Task: estimate the r²SCAN+U+rVV10 result for MnIF (space group P2₁/c, No. 14).
Answer: magnetization M 0.0 Bohr magnetons per atom

Q: What does DFT (r2SCAN) give for intermetallic Hf₂FeIr (space group P4/mmm, No. 123)?
A: The magnetization M is 0.2 Bohr magnetons per atom.

Task: estimate the DFT (r2SCAN) result for Ca₆EuO(PO₄)₄ (space group R-3m, No. 166).
Answer: magnetization M 0.2 Bohr magnetons per atom

Q: What does DFT (r2SCAN) give for the thallium scandium vanadium sulfide Tl₃Sc₂VS₆ (space group C2/m, No. 12)?
A: The magnetization M is 0.2 Bohr magnetons per atom.

Task: estimate the DFT (r2SCAN) result for intermetallic CoAu₄Zn₅ (space group P4/mmm, No. 123).
Answer: magnetization M 0.0 Bohr magnetons per atom

Q: What does DFT (r2SCAN) give for intermetallic Ni₃Cu (space group Cmmm, No. 65)?
A: The magnetization M is 0.5 Bohr magnetons per atom.

Q: What does DFT (r2SCAN) give for CoPd2Pt2 (space group I4/mmm)?
A: The magnetization M is 0.7 Bohr magnetons per atom.

Task: estimate the DFT (r2SCAN) result for spinel CuV₂S₄.
Answer: magnetization M 0.4 Bohr magnetons per atom

Task: estimate the DFT (r2SCAN) result for Zr₃Mn₃Ge₂Si (space group P-62m, No. 189).
Answer: magnetization M 0.9 Bohr magnetons per atom

Q: What does DFT (r2SCAN) give for the iron zinc carbide Fe₄ZnC (space group C2/c, No. 15)?
A: The magnetization M is 1.6 Bohr magnetons per atom.

Q: What does r²SCAN+U+rVV10 give for the rubidium cadmium nickel chloride Rb₃Cd₂NiCl₉ (space group P-3m1, No. 164)?
A: The magnetization M is 0.0 Bohr magnetons per atom.

Task: estimate the r²SCAN+rVV10 result for the cesium sodium neptunium chloride Cs₂NaNpCl₆ (space group I4/m, No. 87).
Answer: magnetization M 0.4 Bohr magnetons per atom

Q: What does DFT (r2SCAN) give for TiCo5Ga2 (space group I4/mmm)?
A: The magnetization M is 0.9 Bohr magnetons per atom.

Q: What does DFT (r2SCAN) give for intermetallic FeNi₆Cu (space group P4/mmm, No. 123)?
A: The magnetization M is 0.9 Bohr magnetons per atom.

Task: estimate the r²SCAN+rVV10 result for Sr₁₂As₅N₂ (space group C2/m, No. 12).
Answer: magnetization M 0.1 Bohr magnetons per atom

Q: What does r²SCAN+U+rVV10 give for Na₂Mn₃Br₆Cl₂ (space group R-3m, No. 166)?
A: The magnetization M is 0.0 Bohr magnetons per atom.